First-principles data

Formula, Symmetry, Method, Result
BiCdIO2, Amm2, G0W0 from r2SCAN (with r2SCAN's spin-orbit coupling added), minimum vertical band gap from one-shot GW with spin-orbit coupling 2.89 eV; theoretical offset of the smallest direct gap above the band gap in G0W0 with SOC 0.11 eV
C3MnN3Na, R-3, r²SCAN, mass density 2.23 g/cm3; energy above the lowest-energy combination of other phases 193 meV per atom; E_coh 5.33 eV/atom